First-principles data

harmonic transition-state theory on rev-vdW-DF2 predicts that the splitting of surface-bound AlH(CH3)2 into surface-bound Al(CH3)2 and H on the Al/Sc-terminated (111) face of Al3Sc already carrying 8.6 adsorbed bromine atoms per square nanometer (slab area 1.16 × 10⁻¹⁴ cm² per cell) (remark: this method missed its lab check on clean surfaces' barriers; the saddle has no imaginary mode on a rigid slab) has a log10(k_1/s⁻¹), forward step, T = 200 °C of 12.7, a log10(k_1/s⁻¹), forward step, T = 300 °C of 12.6 and a log10(k_1/s⁻¹), forward step, T = 400 °C of 12.6.

harmonic transition-state theory on rev-vdW-DF2 gives RhCl(CO)2* → RhCl(CO)* + CO* on the (110) face of RhAl, Al/Rh-terminated, with 5.9 Cl nm⁻² preadsorbed (slab area 1.01 × 10⁻¹⁴ cm² per cell) (remark: this method missed its lab check on clean surfaces' barriers; an adsorbed state may be short-lived; may be too fast, as any rise to the separated fragments isn't counted) a log10(k_1/s⁻¹), forward step, T = 200 °C of 4.7, a log10(k_1/s⁻¹), forward step, T = 300 °C of 6.0 and a log10(k_1/s⁻¹), forward step, T = 400 °C of 6.9.

harmonic transition-state theory on r²SCAN+rVV10//rev-vdW-DF2 predicts that SiF3(a) → SiF2(a) + F(a) on the Pt(111) facet (remark: the same calculation in rev-vdW-DF2 missed its lab check on barriers) has a log10(k_1/s⁻¹), forward step, T = 200 °C of -5.8, a log10(k_1/s⁻¹), forward step, T = 300 °C of -2.5, a log10(k_1/s⁻¹), forward step, T = 400 °C of -0.2 and a log10 of the reverse rate coefficient in s⁻¹ per surface site at 300 °C, for unit coverages of the reacting species of 10.2.

harmonic transition-state theory on RPBE//rev-vdW-DF2 gives Ni(CO)4* → Ni(CO)3* + CO* on Si-terminated NiSi2(111) with 2.6 N(CH3)2 nm⁻² preadsorbed (slab area 1.15 × 10⁻¹⁴ cm² per cell) (remark: an adsorbed state may be short-lived; may be too fast, as any rise to the separated fragments isn't counted; the reactant is unbound in this method, so this means little) a log10(k_1/s⁻¹), forward step, T = 200 °C of -8.5, a log10(k_1/s⁻¹), forward step, T = 300 °C of -5.1 and a log10(k_1/s⁻¹), forward step, T = 400 °C of -2.7.

harmonic transition-state theory on r²SCAN+rVV10//rev-vdW-DF2 predicts that N2O(ads) → N2(ads) + O(ads) on Mo(110) at a Cl precoverage of 8.9 nm⁻² (slab area 1.12 × 10⁻¹⁴ cm² per cell) (remark: the same calculation in rev-vdW-DF2 missed its lab check on clean surfaces' barriers; the layer rearranges into a higher form than its reference, and a lower one may exist; an adsorbed state may be short-lived; the barrier may be far too high, as the path may not begin at the reactant's lowest pose) has a log10(k_1/s⁻¹), forward step, T = 200 °C of 8.3, a log10(k_1/s⁻¹), forward step, T = 300 °C of 9.1 and a log10(k_1/s⁻¹), forward step, T = 400 °C of 9.7.

harmonic transition-state theory on rev-vdW-DF2 predicts that CHCCCHO(a) → CHCCCO(a) + H(a) on the Ir(100) facet (remark: this method missed its lab check on barriers) has a log10(k_1/s⁻¹), forward step, T = 200 °C of 8.5, a log10(k_1/s⁻¹), forward step, T = 300 °C of 9.4, a log10(k_1/s⁻¹), forward step, T = 400 °C of 10.1 and a log10 of the reverse rate coefficient in s⁻¹ per surface site at 300 °C, for unit coverages of the reacting species of 5.8.

harmonic transition-state theory on r²SCAN+rVV10//rev-vdW-DF2 gives Si2H6* + Cl* → SiH3SiH2* + HCl* on Ru(0001) (5.9 Cl/nm² precoverage) (slab area 1.02 × 10⁻¹⁴ cm² per cell) (remark: the same calculation in rev-vdW-DF2 missed its lab check on clean surfaces' barriers; an adsorbate has partly split; it may split as it lands; the barrier may be too high, as the path starts above the reactants' lowest state; a lower path, on which other bonds change too, may exist; the barrier may be too low, as DFT didn't follow the whole path) a log10 of the forward rate coefficient in s⁻¹ per surface site at 200 °C, for unit coverages of the reactants of -8.1, a log10 of the forward rate coefficient in s⁻¹ per surface site at 300 °C, for unit coverages of the reactants of -4.4 and a log10 of the forward rate coefficient in s⁻¹ per surface site at 400 °C, for unit coverages of the reactants of -1.8.

harmonic transition-state theory on r²SCAN+rVV10//rev-vdW-DF2 predicts that RuF5* + Al* → AlF* + RuF4* on RuAl(110) (mixed Al/Ru termination) (remark: the same calculation in rev-vdW-DF2 missed its lab check on barriers; the slab's lower magnetic state isn't used) has a log10 of the forward rate coefficient in s⁻¹ per surface site at 200 °C, for unit coverages of the reactants of 12.6, a log10 of the forward rate coefficient in s⁻¹ per surface site at 300 °C, for unit coverages of the reactants of 12.6 and a log10 of the forward rate coefficient in s⁻¹ per surface site at 400 °C, for unit coverages of the reactants of 12.7.

harmonic transition-state theory on optB88-vdW//rev-vdW-DF2 gives the reaction SiH2I2* → SiH2I* + I* on Si-terminated tetragonal WSi2(112) precovered with 4.0 N(CH3)2 per nm² (slab area 1.24 × 10⁻¹⁴ cm² per cell) (remark: the same calculation in rev-vdW-DF2 missed its lab check on clean surfaces' barriers; the barrier may be too high, as the path starts above the reactants' lowest state; the saddle has no imaginary mode on a rigid slab; the layer rearranges into a higher form than its reference, and a lower one may exist) a log10(k_1/s⁻¹), forward step, T = 200 °C of 3.3, a log10(k_1/s⁻¹), forward step, T = 300 °C of 4.8, a log10(k_1/s⁻¹), forward step, T = 400 °C of 5.8, a log10 of the reverse rate coefficient in s⁻¹ per surface site at 300 °C, for unit coverages of the reacting species of -2.7 and a log10 of the probability of reaction per impinging gas molecule at 300 °C, provided the layer does not block it of -7.8.

harmonic transition-state theory on optB88-vdW//rev-vdW-DF2 predicts that O loss from adsorbed HCOOH to give CHOH* and O* on Rh(111) after preadsorption of 1.9 C5H5 per nm² (slab area 1.57 × 10⁻¹⁴ cm² per cell) (remark: the same calculation in rev-vdW-DF2 missed its lab check on clean surfaces' barriers; an adsorbed state may be short-lived) has a log10(k_1/s⁻¹), forward step, T = 200 °C of 2.6, a log10(k_1/s⁻¹), forward step, T = 300 °C of 4.3 and a log10(k_1/s⁻¹), forward step, T = 400 °C of 5.4.

harmonic transition-state theory on optB88-vdW//rev-vdW-DF2 gives TaF5* dissociation into TaF4* and F* on Si-terminated TaSi2(10-12) with 7.9 preadsorbed Cl atoms per nm² (slab area 1.53 × 10⁻¹⁴ cm² per cell) (remark: the same calculation in rev-vdW-DF2 missed its lab check on clean surfaces' barriers; the surface itself rearranges; the layer rearranges into a lower form than its reference; counts from the reactant's rearranged layer; the top may be too high, as its layer is in a higher form than the reactant's; may include a further rebuilding of the surface; may be too fast, as any rise to the separated fragments isn't counted) a log10(k_1/s⁻¹), forward step, T = 200 °C of -7.1, a log10(k_1/s⁻¹), forward step, T = 300 °C of -3.9 and a log10(k_1/s⁻¹), forward step, T = 400 °C of -1.7.

harmonic transition-state theory on r²SCAN+rVV10//rev-vdW-DF2 gives the reaction Rh(CH2CHCH2)(CO)2* → Rh(CO)2* + CH2CHCH2* on Si-terminated MnP-type RhSi(011) (axes b < a < c) precovered with 3.8 CH2CHCH2 per nm² (slab area 1.58 × 10⁻¹⁴ cm² per cell) (remark: the same calculation in rev-vdW-DF2 missed its lab check on clean surfaces' barriers; the layer has a lower arrangement that the search missed; the saddle has no imaginary mode on a rigid slab; the surface itself rearranges; may be too fast, as any rise to the separated fragments isn't counted) a log10(k_1/s⁻¹), forward step, T = 200 °C of 9.2, a log10(k_1/s⁻¹), forward step, T = 300 °C of 10.2 and a log10(k_1/s⁻¹), forward step, T = 400 °C of 10.8.

harmonic transition-state theory on RPBE//rev-vdW-DF2 gives the reaction Si3H8* → SiH3SiHSiH3* + H* on Si-terminated tetragonal MoSi2(112) precovered with 3.6 (Cp) per nm² (slab area 1.65 × 10⁻¹⁴ cm² per cell) (remark: the barrier may be too high, as the path starts above the reactants' lowest state; the layer rearranges into a higher form than its reference, and a lower one may exist; the search may have missed a lower arrangement of the layer; the reactant is unbound in this method, so this means little) a log10(k_1/s⁻¹), forward step, T = 200 °C of -12.0, a log10(k_1/s⁻¹), forward step, T = 300 °C of -7.9 and a log10(k_1/s⁻¹), forward step, T = 400 °C of -5.0.

harmonic transition-state theory on RPBE//rev-vdW-DF2 predicts that CoCl2* decomposition to CoCl* + Cl* over Al/Co-terminated CoAl(110) with 17.6 atoms/nm² of predeposited cobalt (slab area 0.91 × 10⁻¹⁴ cm² per cell) (remark: may include the slab's own magnetism; it may split as it lands; the barrier may be too high, as the path starts above the reactants' lowest state) has a log10(k_1/s⁻¹), forward step, T = 200 °C of 7.8, a log10(k_1/s⁻¹), forward step, T = 300 °C of 8.6 and a log10(k_1/s⁻¹), forward step, T = 400 °C of 9.2.

harmonic transition-state theory on r²SCAN+rVV10//rev-vdW-DF2 predicts that the reaction AlCl3* → AlCl2* + Cl* on Al/Ir-terminated IrAl(110) precovered with 2.9 CH2CHCH2 per nm² (1.02 nm² cell) (remark: the same calculation in rev-vdW-DF2 missed its lab check on clean surfaces' barriers; the saddle has no imaginary mode on a rigid slab; may be too fast, as any rise to the separated fragments isn't counted) has a log10(k_1/s⁻¹), forward step, T = 200 °C of 6.4, a log10(k_1/s⁻¹), forward step, T = 300 °C of 7.4, a log10(k_1/s⁻¹), forward step, T = 400 °C of 8.2 and a log10 of the probability of reaction per impinging gas molecule at 300 °C, provided the layer does not block it of 0.0.

harmonic transition-state theory on rev-vdW-DF2 predicts that the surface reaction Al(CH3CH(CH2)CH3)F2(ads) → AlF2(ads) + CH3CH(CH2)CH3(ads) on the Al termination of NiAl(100) (remark: this method missed its lab check on barriers) has a log10(k_1/s⁻¹), forward step, T = 200 °C of 5.3, a log10(k_1/s⁻¹), forward step, T = 300 °C of 6.6, a log10(k_1/s⁻¹), forward step, T = 400 °C of 7.5, a log10 of the reverse rate coefficient in s⁻¹ per surface site at 300 °C, for unit coverages of the reacting species of 6.2 and a log₁₀ of the surface reaction probability per collision from the gas phase at 300 °C of 0.0.

harmonic transition-state theory on r²SCAN+rVV10//rev-vdW-DF2 predicts that the reaction Si3H8* → SiH3SiH2* + SiH3* on Co/Si-terminated CoSi(100) precovered with 0.6 iPr-dad per nm² (1.56 nm² cell, iPr-dad: 1,4-diisopropyl-1,4-diazabutadiene) (remark: the same calculation in rev-vdW-DF2 missed its lab check on clean surfaces' barriers; an adsorbate has partly split; an adsorbed state may be short-lived; it may split as it lands; the slab's lower magnetic state isn't used) has a log10(k_1/s⁻¹), forward step, T = 200 °C of 7.7, a log10(k_1/s⁻¹), forward step, T = 300 °C of 8.6 and a log10(k_1/s⁻¹), forward step, T = 400 °C of 9.2.

harmonic transition-state theory on rev-vdW-DF2 gives the reaction Hf(NH2)F4* → Hf(NH2)F3* + F* on Hf/N-terminated HfN(100) (remark: this method missed its lab check on barriers) a log10(k_1/s⁻¹), forward step, T = 200 °C of -1.6, a log10(k_1/s⁻¹), forward step, T = 300 °C of 0.9, a log10(k_1/s⁻¹), forward step, T = 400 °C of 2.7 and a log10 of the reverse rate coefficient in s⁻¹ per surface site at 300 °C, for unit coverages of the reacting species of 5.2.

harmonic transition-state theory on RPBE//rev-vdW-DF2 gives the splitting of adsorbed SiBrCl2 into adsorbed SiCl2 and one bromine adatom on the silicon-terminated (210) face of HfSi (axis lengths b < c < a) a log10(k_1/s⁻¹), forward step, T = 200 °C of 12.1, a log10(k_1/s⁻¹), forward step, T = 300 °C of 12.2, a log10(k_1/s⁻¹), forward step, T = 400 °C of 12.2 and a log10 of the reverse rate coefficient in s⁻¹ per surface site at 300 °C, for unit coverages of the reacting species of 10.0.

harmonic transition-state theory on r²SCAN+rVV10//rev-vdW-DF2 predicts that the reaction Ni(acac)* → Ni* + acac* on Ni/Si-terminated NiSi(111) (acac: acetylacetonate) (remark: the same calculation in rev-vdW-DF2 missed its lab check on barriers; no saddle was found on the path) has a log10(k_1/s⁻¹), forward step, T = 200 °C of 11.5, a log10(k_1/s⁻¹), forward step, T = 300 °C of 11.9, a log10(k_1/s⁻¹), forward step, T = 400 °C of 12.2 and a log10 of the reverse rate coefficient in s⁻¹ per surface site at 300 °C, for unit coverages of the reacting species of 9.1.

harmonic transition-state theory on optB88-vdW//rev-vdW-DF2 predicts that the reaction Ti(N(CH3)2)3(Cp)* → Ti(N(CH3)2)2(Cp)* + N(CH3)2* on Si-terminated C54-TiSi2(111) precovered with 8.8 Si per nm² (slab area 1.82 × 10⁻¹⁴ cm² per cell) (remark: the same calculation in rev-vdW-DF2 missed its lab check on clean surfaces' barriers; the surface itself rearranges; the search may have missed a lower arrangement of the layer; may be too fast, as any rise to the separated fragments isn't counted) has a log10(k_1/s⁻¹), forward step, T = 200 °C of 7.6, a log10(k_1/s⁻¹), forward step, T = 300 °C of 8.5, a log10(k_1/s⁻¹), forward step, T = 400 °C of 9.1 and a log₁₀ of the surface reaction probability per collision from the gas phase at 300 °C of 0.0.

harmonic transition-state theory on rev-vdW-DF2 predicts that SiH2I2* → SiH2I* + I* on Mo3Si(110), Si-terminated, 3.7 PF3 nm⁻² precoverage (slab area 1.35 × 10⁻¹⁴ cm² per cell) (remark: this method missed its lab check on clean surfaces' barriers; the layer rearranges into a higher form than its reference, and a lower one may exist; only an estimate, as no saddle converged) has a log10(k_1/s⁻¹), forward step, T = 200 °C of 11.7, a log10(k_1/s⁻¹), forward step, T = 300 °C of 11.8, a log10(k_1/s⁻¹), forward step, T = 400 °C of 11.9, a log10 of the reverse rate coefficient in s⁻¹ per surface site at 300 °C, for unit coverages of the reacting species of 6.1 and a log10 of the probability of reaction per impinging gas molecule at 300 °C, provided the layer does not block it of 0.0.

harmonic transition-state theory on RPBE//rev-vdW-DF2 gives the bond-scission step SiIN(C(CH3)(NCH3))(CH3)* -> SiN(C(CH3)(NCH3))(CH3)* + I* on Sc/Si-terminated ScSi(010) in the c < a < b axis setting a log10(k_1/s⁻¹), forward step, T = 200 °C of 12.5, a log10(k_1/s⁻¹), forward step, T = 300 °C of 12.5, a log10(k_1/s⁻¹), forward step, T = 400 °C of 12.4 and a log10 of the reverse rate coefficient in s⁻¹ per surface site at 300 °C, for unit coverages of the reacting species of -2.1.

harmonic transition-state theory on optB88-vdW//rev-vdW-DF2 gives the reaction dmap* + HCOOH* → Hdmap* + HCOO* on Cu(111) (Hdmap: 1-dimethylamino-2-propanol, dmap: 1-dimethylamino-2-propoxide) (remark: the same calculation in rev-vdW-DF2 missed its lab check on barriers; no saddle, as the path falls straight to the products) a log10 of the forward rate coefficient in s⁻¹ per surface site at 200 °C, for unit coverages of the reactants of 13.0, a log10 of the forward rate coefficient in s⁻¹ per surface site at 300 °C, for unit coverages of the reactants of 12.9, a log10 of the forward rate coefficient in s⁻¹ per surface site at 400 °C, for unit coverages of the reactants of 12.8 and a log10 of the reverse rate coefficient in s⁻¹ per surface site at 300 °C, for unit coverages of the reacting species of 11.5.